First-principles data

| formula | space group | functional | net magnetic moment [μB per atom] |
|---|---|---|---|
| Rb8Hg4AlVSi2Te16 | P-42m | r²SCAN+rVV10 | 0.00 |
| Al₃Ni₄Ti | R3̄m, rhombohedral | r2SCAN meta-GGA | 0.00 |